First-principles data

Formula & Symmetry & System & Method & Remark & Result \\
\hline
HgS3Sn2 & I4/mmm, tetragonal & - & SevenNet-l3i5 (machine-learned potential) & - & ΔHf -0.28 eV atom⁻¹ \\
Hf3Ni4Si2 & P31m & neutral Hf vacancy, 27-atom cell, from the pure elements & SCAN & doubtful: it includes the strain energy of another functional's geometry & formation energy 3.84 eV \\
CuLuSi(11-20) slab & P6_3/mmc, hexagonal & 8.1 Å film & DFT-PBEsol & - & theoretical energy gap 0.00 eV \\
Bi2Ge2S2Te3 & R3m, rhombohedral & neutral sulfur-on-tellurium antisite defect (S_{Te}) (next to 6 Bi), 36-atom cell & r²SCAN+rVV10 & - & average displacement of first-nearest-neighbor atoms away from the defect site -0.138 angstrom; max. displacement of host atoms 0.269 angstrom \\